With r2SCAN, we obtain for tetragonal Ta2WSi2 (#127) an energy of formation of -0.45 eV per atom. Calculations on cubic Mg2NiAg (#225) with PBEsol yield an energy of formation of -0.14 eV per atom. With r2SCAN, we obtain for orthorhombic Hf2TaTiN2 (#38) an energy of formation of -1.27 eV per atom. With AM05, we obtain for tetragonal HfRuCoP2 (#119) (remark: doubtful: it includes the strain energy of another functional's geometry) an energy of formation of -0.89 eV per atom. Calculations on NaZn2AlS4 (I-42m) with r2SCAN yield an energy of formation of -1.17 eV per atom. Calculations on rhombohedral InGa4Al2Sb7 (#160) with r2SCAN yield an energy of formation of -0.23 eV per atom. With HSE06, we obtain for rhombohedral Ta2PtGa3 (#166) an energy of formation of -0.48 eV per atom. With vdW-DF3-opt1, we obtain for trigonal Pb3HgSe2Te2 (#156) an energy of formation of -0.20 eV per atom. With r2SCAN+rVV10, we obtain for rhombohedral LaScIn2O6 (#148) (remark: doubtful: it includes the strain energy of another functional's geometry) an energy of formation of -2.81 eV per atom. With PBEsol, we obtain for triclinic CsSiSe3 (#2) an energy of formation of -0.75 eV per atom. With PBEsol, we obtain for trigonal W2MoSi2C5 (#156) an energy of formation of 0.33 eV per atom. With OFR2, we obtain for trigonal W2Mo4C5Si (#156) (remark: doubtful: it includes the strain energy of another functional's geometry) an energy of formation of -0.18 eV per atom.